* RhCp(CO)2 adsorbed on Rh(211): rev-vdW-DF2 (remark: a bond is so stretched that an adsorbate may be little more than its pieces) change in zero-point vibrational energy (ZPVE) upon adsorption -0.1 eV, net QTAIM charge on the adsorbate -0.45 e, ΔΦ upon adsorption (1 adsorbate per 1.78 nm²) -0.03 eV, upper end of the adsorbate's harmonic vibrational spectrum 3109 1/cm